Calculations on LiNiOF (Pmmn) with r2SCAN+U yield a largest local moment of 1.67 Bohr magnetons, a saturation magnetic polarisation J_s of 0.00 T and an E(lowest non-FM order) − E(FM) of -38 meV per magnetic atom.
Calculations on orthorhombic Fe2GeO5 (Pmc21, No. 26) with HSE06 yield a largest local moment of 3.88 Bohr magnetons, a saturation magnetic polarisation J_s of 0.00 T and an E(lowest non-FM order) − E(FM) of -270.8 meV per magnetic atom.
In experiments on Cr2CoGa (phase not stated), the saturation magnetisation is 0.0528 T (possibly incomplete atomic order). Calculations on Cr2CoGa (P4/mmm) with r2SCAN (remark: the magnetic order is undecided) yield a largest local moment of 2.78 Bohr magnetons, a saturation magnetic polarisation J_s of 0.02 T and an unsigned degree of spin polarisation at E_F of 4 %.
With r2SCAN, we obtain for hexagonal Mn3CaSi2 (P6/mmm, No. 191) a largest local moment of 3.14 Bohr magnetons, a saturation magnetic polarisation J_s of 0.00 T, an unsigned degree of spin polarisation at E_F of 0.00 % and an E(lowest non-FM order) − E(FM) of -103 meV per magnetic atom.
Calculations on VNi3P3 (Cmcm) with r2SCAN+rVV10 yield a largest local moment of 1.34 Bohr magnetons, a saturation magnetic polarisation J_s of 0.00 T, an unsigned degree of spin polarisation at E_F of 0.00 % and an E(lowest non-FM order) − E(FM) of -49 meV per magnetic atom.
With r2SCAN, we obtain for YMn2Co (F-43m) a largest local moment of 4.07 Bohr magnetons, a saturation magnetic polarisation J_s of 0.29 T, an unsigned degree of spin polarisation at E_F of 52 % and an E(lowest non-FM order) − E(FM) of -41 meV per magnetic atom.
When CuO (C2/c) is measured, the ordered moment is 0.6 μB (for Cu, approximate). Calculations on CuO (P3121) with r2SCAN+U yield a largest local moment of 0.64 Bohr magnetons, a saturation magnetic polarisation J_s of 0.00 T and an E(lowest non-FM order) − E(FM) of -46.4 meV per magnetic atom.
Calculations on triclinic InPd2F7 (P-1, No. 2) with r2SCAN yield a largest local moment of 1.39 Bohr magnetons, a saturation magnetic polarisation J_s of 0.00 T and an E(lowest non-FM order) − E(FM) of -41 meV per magnetic atom.
With r2SCAN+U, we obtain for orthorhombic Ir2Co3O7 (Pmn21, No. 31) a largest local moment of 2.59 Bohr magnetons, a saturation magnetic polarisation J_s of 0.00 T, an unsigned degree of spin polarisation at E_F of 0.00 % and an E(lowest non-FM order) − E(FM) of -45.8 meV per magnetic atom.
With r2SCAN+rVV10, we obtain for TaNb2Se5 (C2/m) a largest local moment of 0.73 Bohr magnetons, a saturation magnetic polarisation J_s of 0.00 T, an unsigned degree of spin polarisation at E_F of 0.00 % and an E(lowest non-FM order) − E(FM) of -32 meV per magnetic atom.
Calculations on trigonal GaZnMn4 (P3m1, No. 156) with r2SCAN (remark: the magnetic order is undecided) yield a largest local moment of 3.76 Bohr magnetons, a saturation magnetic polarisation J_s of 0.98 T, an unsigned degree of spin polarisation at E_F of 28 % and an E(lowest non-FM order) − E(FM) of -58 meV per magnetic atom.
With r2SCAN, we obtain for Mn2Ni3Ge2 (P-4m2) a largest local moment of 3.61 Bohr magnetons, a saturation magnetic polarisation J_s of 1.04 T, an unsigned degree of spin polarisation at E_F of 8 % and an E(lowest non-FM order) − E(FM) of 39.8 meV per magnetic atom.